We ran r²SCAN+rVV10 on the etch step (*Ge)GeF3 + F(g) → *Ge• + GeF4(g) (F• breaking the last Ge-Ge back bond; once the site has reacted with 2 HF) on Ge(100)(2×1)-H, one H atop each dimer atom (cell area 1.28 nm²) (remark: its electronic state is in doubt) and found that its interatomic Ge-F distance in the activated complex (bond made by the reaction) is 1.71 Å, its r‡(Ge-Ge), bond cleaved in the reaction is 3.04 Å and its lower bound on the imaginary frequency of the transition state is 32 cm^-1.